- free-standing ZrO₂ slab (parent phase: tetragonal P42/nmc, orientation: (101), cation layers: 6), indexed on a 3.6 × 3.6 × 5.2 Å cell, with 2 H2O taken up on each face, doped with 2 Y for Zr and 1 O vacancy per 45 Å² cell, dopants in the second cation layer: r2SCAN+rVV10 (remark: not checked against measurements; includes a lasting rearrangement of the host) average effective coordination number of Y 7.6, ⟨d_bond⟩ of Y 2.339 angstrom, average Bader effective charge of Y 2.26 e, shortest Y–Y distance 3.57 angstrom, smallest separation between yttrium and a vacant oxygen site 4.05 angstrom, change in bond vectors far from the dopant atoms (mean) 0.02 angstrom